{"formula": "Ge-I", "case": "cobalt interstitial defect (Co_i), at the measured lattice, charge +1, spin 1, about Td symmetry, nucleus: Ge with 4 Ge at 2.45 Å, 4.69 Å from the atom with the most spin, mean of 12 alike", "xc": "PBEsol on HSE06 geometries", "remark": "the isotropic part lacks core polarization", "isotropic ⁷³Ge hyperfine coupling a [MHz]": -1.89, "axial ⁷³Ge hyperfine coupling b (A∥ = a + 2b) [MHz]": -0.33}
{"formula": "zincblende SiGe", "case": "substitutional chromium impurity at the silicon site (Cr_Si), an ordered alloy, charge 0, spin 1, about Td symmetry, nucleus: Ge with 4 Si at 2.40 Å, 6.05 Å from the atom with the most spin, mean of 12 alike", "xc": "DFT-HSE06", "remark": "may be spin-contaminated; the isotropic part lacks core polarization", "isotropic ⁷³Ge hyperfine coupling a [MHz]": 1.92, "axial ⁷³Ge hyperfine coupling b (A∥ = a + 2b) [MHz]": 0.59}
{"formula": "rutile GeO2", "case": "substitutional gold impurity at the germanium site (Au_Ge), charge -1, spin 1, about D2h symmetry, nucleus: Ge with 6 O at 1.84 to 1.91 Å, 3.44 Å from the atom with the most spin, mean of 4 alike", "xc": "PBEsol on HSE06 geometries", "remark": "the isotropic part lacks core polarization", "isotropic ⁷³Ge hyperfine coupling a [MHz]": -1.01, "axial ⁷³Ge hyperfine coupling b (A∥ = a + 2b) [MHz]": -0.14}